{"compound": "surface reaction CH3NC(CH3)(O)NCH3(ads) → Me-amd(ads) + O(ads) on Ru(0001)", "system": "Me-amd: N,N'-dimethylacetamidinate", "method": "harmonic transition-state theory on optB88-vdW//rev-vdW-DF2", "remark": "the same calculation in rev-vdW-DF2 missed its lab check on barriers", "log10 kf(200 °C) in s⁻¹": 9.4, "log10 kf(300 °C) in s⁻¹": 10.2, "log10 kf(400 °C) in s⁻¹": 10.7, "log₁₀(k_−1/s⁻¹), reverse step, per site with θ = 1 for each reacting adsorbate, T = 300 °C": -2.6}
{"compound": "CO2 adsorbed on Al/Ni-terminated NiAl(110)", "method": "detailed balance with unit sticking on rev-vdW-DF2", "remark": "this method missed its lab check on binding energies", "log10 of the desorption rate constant in s⁻¹ at 200 °C": 9.1, "log10 of the desorption rate constant in s⁻¹ at 300 °C": 10.3, "log10 of the desorption rate constant in s⁻¹ at 400 °C": 11.2}
{"compound": "AlN", "space_group": "P63mc", "system": "Cd on Al's site at the I2 stacking fault on (0001), charge -1", "method": "DFT (r2SCAN)", "remark": "not checked against measurements", "dopant segregation energy at the site closest to the fault plane, taken from the side of the polar fault with the lower dopant energy, negative values meaning segregation is favored [eV]": 0.038, "dopant segregation energy at the most favorable site near the fault, taken from the side of the polar fault with the lower dopant energy, negative values meaning segregation is favored [eV]": -0.061}
{"compound": "Sc + Pd system (two neutral atoms in free space)", "system": "lowest-energy electronic solution found, head-on encounter, energy as ECM", "method": "scalar-relativistic CCSD(T)", "remark": "not checked against measurements", "r_min at 1 eV [angstrom]": 1.681, "r_min at 3 eV [angstrom]": 1.608, "r_min at 10 eV [angstrom]": 1.459, "r_min at 30 eV [angstrom]": 1.269, "r_min at 100 eV [angstrom]": 1.025, "r_min at 300 eV [angstrom]": 0.807}
{"compound": "amorphous TiO2 with 4.1 OH per nm²", "system": "reaction O-H* + Hf(NMe2)4 → O-Hf(NMe2)3* + HNMe2 (Hf(NMe2)4 = tetrakis(dimethylamido)hafnium) at a full inhibitor layer of acetylacetone (enol) (bound by Hacac + OH* → C5H7O2* + H2O; 2.0 per nm²), less one molecule per cell,, 1.46 nm² cell, gas at 10 Pa", "method": "transition-state theory on rev-vdW-DF2//r2SCAN+rVV10", "remark": "not checked against measurements; one patch of a glass that a learned potential made; with estimated vibrations", "Arrhenius Ea of the reaction from the adsorbed state at 250 °C [eV]": 0.61, "log10 of the surface reaction rate constant relative to the adsorbed state, k in s⁻¹, T = 250 °C": 7.2, "log10 of the reverse rate constant in s⁻¹ at 250 °C": 2.4, "log10 of the reactive sticking probability at 250 °C": -3.2}
{"compound": "gas-phase dissociation AlMe2F⁺ → AlMe2⁺ + F", "method": "ωB97M-V//ωB97X-D3(BJ)", "remark": "not checked against measurements", "dissociation energy (T = 0 K) [eV]": 3.35}
{"compound": "the gas-phase dissociative ionization e⁻ + CH2SiMe3 → SiMe3 + CH2⁺ + 2 e⁻", "system": "parent molecule: trimethylsilylmethyl radical", "method": "B2GP-PLYP-D3(BJ)//ωB97X-D3(BJ)", "remark": "not checked against measurements", "thermochemical threshold at 0 K [eV]": 14.56}
{"compound": "clean Ir(111)", "system": "surface Ir atom (bonded to 9 Ir, and to In of the adsorbate; level with the adsorbate-free surface's top heavy atom; one of 3 alike) beside reacted InCl3 (split into Cl2In (on Ir) and Cl (on Ir)), at a coverage of 0.98/nm²", "method": "RPBE ΔSCF on r2SCAN+rVV10 geometries", "remark": "its lab check passed, but had no case like this; other products may be lower", "Ir 4f7/2 BE (vs. EF, one-point calibration to experiment) [eV]": 60.32, "Ir 4f7/2 binding energy shift relative to the substrate peak [eV]": -0.48}